Compound, System, Functional, Remark, Result
bilayer of GaSe-type Ga2SeTe (Te-Ga-Ga-Se from the bottom) on ZrSe2 in AbC CbbC stacking, "site letters run upward, cations lowercase and anions uppercase, layers constrained to equal in-plane lattice constants", HSE06-D3(BJ) on r2SCAN+rVV10 geometries, "not checked against measurements; sensitive to the layer spacing, which this method didn't relax", energy relative to AbC AccA stacking 138.06 meV per unit cell
bilayer of GaSe-type GaInS2 (S-In-Ga-S from the bottom) on HfSe2 in AbC BaaB stacking, "site letters run upward, cations lowercase and anions uppercase, layers constrained to equal in-plane lattice constants", DFT (LDA), not checked against measurements, energy relative to AbC AccA stacking 20.08 meV per unit cell; interlayer gap Δz between the interfacial atomic planes 2.969 Å; ΔV (top vacuum − bottom vacuum) 278.4 mV; rigid-layer shear (C) mode frequency 11.1 1/cm; rigid-layer LBM frequency 27.6 1/cm